Calculated properties

crystal, symmetry, case, functional, work function [eV]
YGe3, #63, "(010) facet, top layer Y, then Ge", r2SCAN meta-GGA, 2.54